DFT results

* bare m-ZrO2(-111) surface, surface Zr atom (bonded to 5 O, and to Cl of the adsorbate; 0.8 Å below the adsorbate-free surface's top heavy atom) beside the adsorbed product of the step TiCl3* → TiCl2* + Cl* (earlier: TiCl4 dissociates at its bond to Cl), areal coverage of 0.75 per square nanometer: HSE06 ΔSCF on r²SCAN+rVV10 geometries (remark: its lab check passed, but had no case like this; the product may have lower forms; less sure for a transition metal in a compound) ΔEB(Zr 3d5/2) relative to the substrate line 0.05 eV
* hydroxylated m-HfO2(-111) with 2.3 terminal OH, 2.3 bridging OH and 2.3 H2O per nm², Zr atom (in C8H26N4Zr; bonded to 4 N, and to O of the surface) of reacted Zr(NMe2)4 (turned into C8H26N4Zr (with H2 from the slab, on O)), areal coverage of 0.76 per square nanometer: r²SCAN ΔSCF on r²SCAN+rVV10 geometries (remark: not checked against measurements; other products may be lower; less sure for a transition metal in a compound) Zr 3d5/2 chemical shift relative to Zr bonded to 4 N in gaseous Zr(N(CH3)2)4 1.19 eV, initial-state part of the Zr 3d5/2 shift (relative to Zr bonded to 4 N in gaseous Zr(NMe2)4) 1.96 eV, final-state (screening) part of the Zr 3d5/2 shift (relative to Zr bonded to 4 N in gaseous Zr(NMe2)4) -0.77 eV